compound & case & functional & remark & result \\
\hline
(2×1)-reconstructed Si(100) surface with each dimer atom capped by a single H & cell's unreacted Si-H bonds (7, held in place) around the step Si-H* + AlMe3 → Si-AlMe2* + CH4, supercell cross-section 1.2 nm² & PBEsol Born charges & not checked against measurements; rough, from few k-points & total integrated IR intensity of their stretching bands before the step (out-of-plane polarization) 95 km/mol \\
AlN(10-10), with one NH2 on each top Al and one H on each top N & cell's unreacted N-H bonds (5, held in place) around the step N-H* + MoO2Cl2 → N-MoO2Cl* + HCl, 0.9 nm² cell & PBEsol Born charges & not checked against measurements; the product may have lower forms; rough, from few k-points & total IR absorption intensity of these bonds' stretches in the step's product state (E-field along the surface normal) 101 km/mol \\
amorphous SiO2 with 4.1 OH per nm² & cell's unreacted O-H bonds (4, held in place) around the step O-H* + SiHCl3 → O-SiHCl2* + HCl, 1.5 nm² cell & PBEsol Born charges & not checked against measurements; one small patch, and a learned potential made the glass; the product may have lower forms; rough, from few k-points & total IR absorption intensity of these bonds' stretches in the step's product state (E-field along the surface normal) 37 km/mol \\
H:Si0.5Ge0.5(100)-2×1 with both atoms of every dimer singly H-terminated & cell's unreacted Ge-H bonds (4, held in place) around the step Si-H* + SiMe3(NMe2) → Si-SiMe3* + HNMe2, supercell cross-section 1.2 nm² & PBEsol Born charges & not checked against measurements; one random arrangement of the alloy; the product may have lower forms; rough, from few k-points & total IR absorption intensity of these bonds' stretches in the step's product state (E-field along the surface normal) 82 km/mol \\
NH2/NH-terminated β-Si3N4(0001) (6.0 NH2 nm⁻², 6.0 NH nm⁻²) & cell's unreacted N-H bonds (19, held in place) around the step N-H* + Hf(MeCp)2Me(OMe) → N-Hf(MeCp)2(OMe)* + CH4, supercell cross-section 1.5 nm² & PBEsol Born charges & not checked against measurements; rough, from few k-points & total integrated IR intensity of their stretching bands before the step (out-of-plane polarization) 226 km/mol \\
Ge(100)-(2×1), with one H on each dimer atom & cell's unreacted Ge-H bonds (6, held in place) around the step Ge-H* + HfCl4 → Ge-HfCl3* + HCl, 1.3 nm² cell & PBEsol Born charges & not checked against measurements; the product may have lower forms; rough, from few k-points & total IR absorption intensity of these bonds' stretches in the step's product state (E-field along the surface normal) 80 km/mol \\
amorphous Al2O3 slab bearing 7.2 OH per square nanometer of surface & cell's unreacted O-H bonds (7, held in place) around the step O-H* + SiMe3(NMe2) → O-SiMe3* + HNMe2, supercell cross-section 1.1 nm² & PBEsol Born charges & not checked against measurements; one small patch, and a learned potential made the glass; rough, from few k-points & total integrated IR intensity of their stretching bands before the step (out-of-plane polarization) 268 km/mol \\
(0001)-oriented SiC (4H polytype) with one hydrogen atom bonded to each uppermost silicon atom & cell's unreacted Si-H bonds (8, held in place) around the step Si-H* + SiMe3(NMe2) → Si-SiMe3* + HNMe2, supercell cross-section 1.0 nm² & PBEsol Born charges & not checked against measurements; rough, from few k-points & total integrated IR intensity of their stretching bands before the step (out-of-plane polarization) 119 km/mol \\